Formula, Symmetry, Functional, Result
BaIrCuZn, R3m, r²SCAN, ρλ along the worst axis 44.5 ×10⁻¹⁶ Ω m²
La2MgCu3Zn4, P-4m2, r²SCAN, ρλ along the worst axis 15.1 ×10⁻¹⁶ Ω m²
Cu5In2S7, C2, r²SCAN, ρλ along the worst axis 26.2 ×10⁻¹⁶ Ω m²
Ni2AuAl, Pmmn, r²SCAN, ρλ along the worst axis 14.7 ×10⁻¹⁶ Ω m²
Ca2Rh4ZnAs3, P-4m2, r²SCAN, ρλ along the worst axis 20.0 ×10⁻¹⁶ Ω m²
Sr2IrP, Amm2, r2SCAN+rVV10, ρλ along the worst axis 158 ×10⁻¹⁶ Ω m²
Nb3AlB8, P6/mmm, r²SCAN, ρλ along the worst axis 17.0 ×10⁻¹⁶ Ω m²
Rb2Sc(IO3)6, R-3, r²SCAN, ρλ along the worst axis 118 ×10⁻¹⁶ Ω m²
PrIrIn5, P4/mmm, r²SCAN, ρλ along the worst axis 26.0 ×10⁻¹⁶ Ω m²
Sr5Ga2As, I4/mcm, r²SCAN, ρλ along the worst axis 92.9 ×10⁻¹⁶ Ω m²; spin polarisation of the current 7 %
La6Bi2Te3Se, C2/m, r2SCAN+rVV10, ρλ along the worst axis 42.1 ×10⁻¹⁶ Ω m²
LaZnGa2, Pnma, r²SCAN, ρλ along the worst axis 40.7 ×10⁻¹⁶ Ω m²
BaMg9In2, I41/amd, r²SCAN, ρλ along the worst axis 31.3 ×10⁻¹⁶ Ω m²
Mg3Ag12Al, P4/mmm, r²SCAN, ρλ along the worst axis 11.1 ×10⁻¹⁶ Ω m²
Ba3Rh2Bi4, C2/m, r2SCAN+rVV10, ρλ along the worst axis 142 ×10⁻¹⁶ Ω m²
Y4AuCSb, Cmcm, r²SCAN, ρλ along the worst axis 88.0 ×10⁻¹⁶ Ω m²
YPt2Si, Pnma, r²SCAN, ρλ along the worst axis 36.4 ×10⁻¹⁶ Ω m²
Mg14AgAl, P4/mmm, r²SCAN, ρλ along the worst axis 12.1 ×10⁻¹⁶ Ω m²
Sc3IrSi3, Pnma, r²SCAN, ρλ along the worst axis 40.2 ×10⁻¹⁶ Ω m²
YHf3Pd12, P4/mmm, r²SCAN, ρλ along the worst axis 61.4 ×10⁻¹⁶ Ω m²
Ba2AlGe2, Ibam, r²SCAN, ρλ along the worst axis 92.8 ×10⁻¹⁶ Ω m²
LiPaZrS4, Imma, r²SCAN, ρλ along the worst axis 94.8 ×10⁻¹⁶ Ω m²; spin polarisation of the current 40 %
La3CoGa3Ge2, P-62m, r²SCAN, ρλ along the worst axis 40.9 ×10⁻¹⁶ Ω m²; spin polarisation of the current 36 %
W3Rh5, Amm2, r²SCAN, ρλ along the worst axis 12.0 ×10⁻¹⁶ Ω m²